CdGa₂O₄ [P-42m], +2.4% equibiaxial strain in (001); DFT (PBEsol); volume 14.3 Å³/atom